DFT results

| Crystal | Symmetry | Case | Functional | Remark | Result |
|---|---|---|---|---|---|
| Zn4Pt5Zr | P4/mmm | V_Zn[0] defect (site 1 of 2), 40-atom supercell, referenced to the pure elements | GAM | doubtful: it includes the strain energy of another functional's geometry | formation energy 1.85 eV |
| Hf2GeSb | R3m | - | BEEF-vdW | - | density of states within about 0.4 eV of the Fermi level 0.517 states/eV per atom |
| GaAg3Sr | I4mm | V_Ga[0] defect, supercell of 25 atoms | BEEF-vdW | - | density of states within about 0.4 eV of the Fermi level 0.404 states/eV per atom |
| RbCs3Te2 | P-4m2 | - | DFT-HSE06 | - | theoretical widest gap near the Fermi level 2.516 eV; theoretical gap between filled and empty levels 2.516 eV |